Relaxed structures from a DFT study of CrSi2 (P6222); C40 structure, in shear on (11-21) along [1-100]

They can include metastable forms, forms that only their symmetry keeps from distorting, and reference structures, such as a clean host or a free molecule. Many lattices were held, and may come from another functional.

The crystal (3 Cr and 6 Si atoms), relaxed in r2SCAN with its shear strain held at 1.4% and its other strains free:
9
Lattice="3.8092 0.7135 2.0634 -3.7521 0.7135 2.0634 0.0316 -5.9664 2.0634" pbc="T T T"
Cr -1.87 -0.637 1.376
Si 0.649 -0.64 1.37
Si -0.601 -2.627 2.065
Cr 1.92 -2.626 2.063
Si -0.577 0.078 3.448
Si -2.469 -4.256 3.783
Cr 0.055 -4.259 3.783
Si 2.579 -4.26 3.778
Si 0.685 -1.913 4.128

The crystal (3 Cr and 6 Si atoms), relaxed in r2SCAN with its shear strain held at 3.5% and its other strains free:
9
Lattice="3.8517 0.7149 2.0659 -3.709 0.7149 2.0659 0.0795 -5.9635 2.0659" pbc="T T T"
Cr -1.84 -0.636 1.377
Si 0.68 -0.64 1.368
Si -0.558 -2.624 2.076
Cr 1.964 -2.623 2.066
Si -0.499 0.081 3.46
Cr 0.138 -4.256 3.787
Si 2.66 -4.258 3.775
Si -2.386 -4.249 3.787
Si 0.77 -1.911 4.129

The crystal (3 Cr and 6 Si atoms), relaxed in r2SCAN with its shear strain held at 7% and its other strains free:
9
Lattice="3.9222 0.7196 2.0748 -3.6364 0.7196 2.0748 0.1567 -5.954 2.0748" pbc="T T T"
Cr -1.791 -0.632 1.383
Si 0.728 -0.638 1.366
Si -0.486 -2.615 2.099
Cr 2.037 -2.614 2.075
Si -0.367 0.092 3.488
Si -2.246 -4.232 3.803
Cr 0.275 -4.246 3.803
Si 2.789 -4.25 3.777
Si 0.909 -1.903 4.142

The crystal (3 Cr and 6 Si atoms), relaxed in r2SCAN with its shear strain held at 10.5% and its other strains free:
9
Lattice="3.9941 0.7272 2.089 -3.5636 0.7272 2.089 0.2279 -5.9373 2.089" pbc="T T T"
Cr -1.742 -0.626 1.392
Si 0.774 -0.633 1.366
Si -0.413 -2.602 2.128
Cr 2.106 -2.598 2.089
Si -0.232 0.109 3.525
Si -2.108 -4.205 3.83
Cr 0.409 -4.227 3.83
Si 2.91 -4.232 3.789
Si 1.044 -1.887 4.165

The crystal (3 Cr and 6 Si atoms), relaxed in r2SCAN with its shear strain held at 14% and its other strains free:
9
Lattice="4.0669 0.7385 2.1088 -3.4911 0.7385 2.1088 0.2962 -5.913 2.1088" pbc="T T T"
Si 0.815 -0.625 1.368
Cr 2.174 -2.575 2.108
Si -0.338 -2.583 2.164
Cr 2.372 0.122 3.513
Si -0.094 0.134 3.573
Si 3.024 -4.205 3.81
Si -1.97 -4.169 3.867
Cr 0.542 -4.199 3.868
Si 1.177 -1.862 4.199

The crystal (3 Cr and 6 Si atoms), relaxed in r2SCAN with its shear strain held at 17.5% and its other strains free:
9
Lattice="4.1473 0.7514 2.1321 -3.4237 0.7514 2.1321 0.3547 -5.8788 2.1321" pbc="T T T"
Cr -1.65 -0.604 1.419
Si 0.854 -0.616 1.371
Cr 2.237 -2.546 2.127
Si -0.267 -2.558 2.207
Si 0.045 0.164 3.627
Si 3.132 -4.167 3.835
Cr 0.671 -4.162 3.915
Si -1.839 -4.123 3.912
Si 1.308 -1.831 4.238

The crystal (3 Cr and 6 Si atoms), relaxed in r2SCAN with its shear strain held at 24.5% and its other strains free:
9
Lattice="4.3262 0.7868 2.1912 -3.3052 0.7868 2.1912 0.463 -5.7739 2.1912" pbc="T T T"
Si 0.926 -0.59 1.38
Cr -1.567 -0.567 1.458
Cr 2.357 -2.465 2.172
Si -0.125 -2.491 2.312
Si 0.326 0.248 3.757
Si 3.336 -4.046 3.903
Si -1.578 -3.991 4.031
Cr 0.929 -4.047 4.042
Si 1.562 -1.74 4.335

The crystal (3 Cr and 6 Si atoms), relaxed in r2SCAN with its shear strain held at 28% and its other strains free:
9
Lattice="4.4534 0.8124 2.2362 -3.2819 0.8124 2.2362 0.5095 -5.663 2.2362" pbc="T T T"
Si 0.946 -0.571 1.393
Cr -1.544 -0.534 1.491
Si -0.056 -2.44 2.398
Si 0.462 0.325 3.861
Si 3.446 -3.899 3.954
Si -1.424 -3.871 4.138
Cr 1.065 -3.934 4.146
Si 1.684 -1.666 4.393
Cr -0.881 -1.582 4.415

The crystal (3 Cr and 6 Si atoms), relaxed in r2SCAN with its shear strain held at 21% and its other strains free:
9
Lattice="4.2317 0.7681 2.1597 -3.3594 0.7681 2.1597 0.4086 -5.8351 2.1597" pbc="T T T"
Cr -1.606 -0.587 1.437
Si 0.891 -0.605 1.375
Cr 2.297 -2.51 2.149
Si -0.197 -2.529 2.256
Si 0.186 0.202 3.689
Si 3.233 -4.115 3.867
Si -1.708 -4.066 3.968
Cr 0.797 -4.113 3.973
Si 1.435 -1.79 4.284

The crystal (3 Cr and 6 Si atoms), relaxed in PBEsol with its shear strain held at 1.4% and its other strains free:
9
Lattice="3.812 0.714 2.065 -3.7549 0.714 2.065 0.0318 -5.971 2.065" pbc="T T T"
Cr -1.872 -0.638 1.377
Si 0.651 -0.64 1.373
Si -0.602 -2.628 2.069
Cr 1.921 -2.628 2.065
Si -0.579 0.077 3.448
Si -2.469 -4.26 3.786
Cr 0.055 -4.262 3.785
Si 2.579 -4.263 3.781
Si 0.687 -1.915 4.129

The crystal (3 Cr and 6 Si atoms), relaxed in PBEsol with its shear strain held at 3.5% and its other strains free:
9
Lattice="3.8546 0.7154 2.0676 -3.7119 0.7154 2.0676 0.0799 -5.9682 2.0676" pbc="T T T"
Cr -1.842 -0.637 1.379
Si 0.682 -0.64 1.37
Si -0.559 -2.625 2.079
Cr 1.966 -2.625 2.068
Si -0.501 0.081 3.46
Si -2.385 -4.253 3.79
Cr 0.138 -4.259 3.79
Si 2.66 -4.262 3.777
Si 0.771 -1.913 4.131

The crystal (3 Cr and 6 Si atoms), relaxed in PBEsol with its shear strain held at 7% and its other strains free:
9
Lattice="3.9243 0.72 2.0768 -3.6386 0.72 2.0768 0.1586 -5.958 2.0768" pbc="T T T"
Cr -1.791 -0.633 1.385
Si 0.731 -0.637 1.369
Si -0.486 -2.616 2.102
Cr 2.038 -2.617 2.077
Si -0.369 0.092 3.489
Si 2.789 -4.254 3.781
Si -2.243 -4.235 3.807
Cr 0.276 -4.247 3.805
Si 0.911 -1.904 4.143

The crystal (3 Cr and 6 Si atoms), relaxed in PBEsol with its shear strain held at 10.5% and its other strains free:
9
Lattice="3.9947 0.7278 2.0915 -3.5652 0.7278 2.0915 0.2336 -5.9412 2.0915" pbc="T T T"
Cr -1.741 -0.627 1.394
Si 0.777 -0.632 1.37
Si -0.411 -2.602 2.132
Cr 2.109 -2.601 2.092
Si -0.233 0.109 3.528
Si -2.102 -4.208 3.835
Cr 0.412 -4.228 3.833
Si 2.911 -4.236 3.793
Si 1.047 -1.888 4.167

The crystal (3 Cr and 6 Si atoms), relaxed in PBEsol with its shear strain held at 14% and its other strains free:
9
Lattice="4.0692 0.7379 2.111 -3.4923 0.7379 2.111 0.2938 -5.9163 2.111" pbc="T T T"
Cr -1.694 -0.618 1.405
Si 0.819 -0.624 1.372
Cr 2.172 -2.58 2.111
Si -0.34 -2.582 2.169
Si -0.095 0.131 3.574
Si 3.021 -4.21 3.814
Si -1.97 -4.172 3.873
Cr 0.54 -4.2 3.871
Si 1.177 -1.864 4.2

The crystal (3 Cr and 6 Si atoms), relaxed in PBEsol with its shear strain held at 17.5% and its other strains free:
9
Lattice="4.1495 0.7507 2.1344 -3.4246 0.7507 2.1344 0.3518 -5.8806 2.1344" pbc="T T T"
Cr -1.647 -0.606 1.42
Si 0.86 -0.615 1.375
Cr 2.234 -2.55 2.131
Si -0.269 -2.557 2.212
Si 0.044 0.161 3.627
Si 3.127 -4.172 3.839
Cr 0.668 -4.161 3.919
Si -1.84 -4.126 3.919
Si 1.306 -1.832 4.239

The crystal (3 Cr and 6 Si atoms), relaxed in PBEsol with its shear strain held at 24.5% and its other strains free:
9
Lattice="4.3286 0.7864 2.195 -3.3067 0.7864 2.195 0.463 -5.7659 2.195" pbc="T T T"
Si 0.937 -0.586 1.39
Cr -1.561 -0.565 1.464
Cr 2.353 -2.466 2.173
Si -0.124 -2.485 2.319
Si 0.324 0.247 3.76
Si 3.331 -4.041 3.909
Si -1.578 -3.986 4.039
Cr 0.926 -4.038 4.045
Si 1.563 -1.737 4.338

The crystal (3 Cr and 6 Si atoms), relaxed in PBEsol with its shear strain held at 21% and its other strains free:
9
Lattice="4.2336 0.768 2.1627 -3.361 0.768 2.1627 0.4107 -5.8327 2.1627" pbc="T T T"
Cr -1.603 -0.587 1.441
Si 0.898 -0.602 1.382
Cr 2.297 -2.512 2.153
Si -0.195 -2.524 2.261
Si 0.184 0.201 3.69
Si 3.23 -4.116 3.871
Si -1.707 -4.065 3.974
Cr 0.797 -4.109 3.976
Si 1.436 -1.789 4.286

The crystal (CrSi2), relaxed in RPBE with the lattice free:
{"group": "P6_222", "cell": {"a": 4.428, "c": 6.392}, "sites": [["Cr", "3d", 0, 0.5, "1/6"], ["Si", "6j", 0.166, 0.332, 0.5]]}

The crystal (3 Cr and 6 Si atoms), relaxed in RPBE with its shear strain held at 1.4% and its other strains free:
9
Lattice="3.8638 0.7248 2.0925 -3.8057 0.7248 2.0925 0.0312 -6.0396 2.0925" pbc="T T T"
Cr -1.898 -0.644 1.395
Si 0.657 -0.647 1.388
Si -0.609 -2.658 2.094
Cr 1.947 -2.657 2.092
Si -0.585 0.083 3.497
Si -2.506 -4.306 3.837
Cr 0.055 -4.309 3.836
Si 2.616 -4.31 3.831
Si 0.694 -1.932 4.186

The crystal (3 Cr and 6 Si atoms), relaxed in RPBE with its shear strain held at 3.5% and its other strains free:
9
Lattice="3.9069 0.7263 2.0952 -3.762 0.7263 2.0952 0.0799 -6.0366 2.0952" pbc="T T T"
Cr -1.867 -0.643 1.397
Si 0.688 -0.646 1.386
Si -0.566 -2.655 2.104
Cr 1.992 -2.654 2.095
Si -0.506 0.087 3.509
Si -2.421 -4.299 3.841
Cr 0.139 -4.306 3.841
Si 2.698 -4.309 3.829
Si 0.78 -1.93 4.188

The crystal (3 Cr and 6 Si atoms), relaxed in RPBE with its shear strain held at 7% and its other strains free:
9
Lattice="3.9783 0.7307 2.1044 -3.6879 0.7307 2.1044 0.1568 -6.0266 2.1044" pbc="T T T"
Cr -1.817 -0.639 1.402
Si 0.738 -0.644 1.384
Si -0.493 -2.646 2.127
Cr 2.065 -2.645 2.104
Si -0.372 0.097 3.538
Si 2.828 -4.3 3.832
Si -2.28 -4.281 3.858
Cr 0.278 -4.295 3.858
Si 0.921 -1.921 4.201

The crystal (3 Cr and 6 Si atoms), relaxed in RPBE with its shear strain held at 10.5% and its other strains free:
9
Lattice="4.0507 0.7389 2.1196 -3.614 0.7389 2.1196 0.2305 -6.0092 2.1196" pbc="T T T"
Cr -1.767 -0.632 1.412
Si 0.783 -0.639 1.385
Cr 2.136 -2.629 2.119
Si -0.418 -2.631 2.157
Si -0.235 0.115 3.577
Si 2.952 -4.282 3.847
Si -2.139 -4.254 3.887
Cr 0.414 -4.275 3.887
Si 1.058 -1.904 4.226

The crystal (3 Cr and 6 Si atoms), relaxed in RPBE with its shear strain held at 14% and its other strains free:
9
Lattice="4.127 0.75 2.1399 -3.5422 0.75 2.1399 0.2971 -5.9829 2.1399" pbc="T T T"
Si 0.825 -0.63 1.387
Cr 2.203 -2.605 2.138
Si -0.344 -2.61 2.194
Si -0.095 0.139 3.625
Cr 2.407 0.127 3.564
Si 3.067 -4.254 3.868
Si -2.001 -4.217 3.926
Cr 0.548 -4.245 3.926
Si 1.192 -1.878 4.26

The crystal (3 Cr and 6 Si atoms), relaxed in RPBE with its shear strain held at 17.5% and its other strains free:
9
Lattice="4.2089 0.7634 2.1641 -3.4744 0.7634 2.1641 0.3566 -5.9464 2.1641" pbc="T T T"
Cr -1.673 -0.61 1.44
Si 0.865 -0.62 1.39
Si -0.272 -2.583 2.238
Cr 2.266 -2.575 2.158
Si 0.045 0.17 3.68
Si 3.176 -4.214 3.895
Si -1.868 -4.169 3.973
Cr 0.679 -4.205 3.976
Si 1.324 -1.844 4.3

The crystal (3 Cr and 6 Si atoms), relaxed in RPBE with its shear strain held at 24.5% and its other strains free:
9
Lattice="4.3994 0.8003 2.2286 -3.3636 0.8003 2.2286 0.468 -5.8188 2.2286" pbc="T T T"
Si 0.939 -0.59 1.406
Cr -1.592 -0.566 1.486
Cr 2.381 -2.484 2.196
Si -0.127 -2.507 2.354
Si 0.328 0.262 3.824
Si 3.387 -4.067 3.968
Cr 0.948 -4.069 4.116
Si -1.599 -4.018 4.103
Si 1.584 -1.742 4.405

The crystal (3 Cr and 6 Si atoms), relaxed in RPBE with its shear strain held at 22.75% and its other strains free:
9
Lattice="4.343 0.7887 2.2094 -3.3827 0.7887 2.2094 0.4408 -5.868 2.2094" pbc="T T T"
Si 0.922 -0.601 1.399
Cr -1.608 -0.581 1.472
Cr 2.357 -2.515 2.191
Si -0.163 -2.532 2.318
Si 0.258 0.23 3.78
Si 3.332 -4.127 3.947
Si -1.67 -4.072 4.062
Cr 0.878 -4.12 4.072
Si 1.519 -1.777 4.376

The crystal (3 Cr and 6 Si atoms), relaxed in RPBE with its shear strain held at 21% and its other strains free:
9
Lattice="4.2966 0.7801 2.1933 -3.4116 0.7801 2.1933 0.4129 -5.8966 2.1933" pbc="T T T"
Si 0.903 -0.608 1.396
Cr -1.629 -0.591 1.461
Cr 2.327 -2.536 2.18
Si -0.2 -2.55 2.29
Si 0.187 0.209 3.745
Si 3.281 -4.158 3.929
Cr 0.81 -4.151 4.037
Si -1.735 -4.107 4.031
Si 1.454 -1.801 4.348
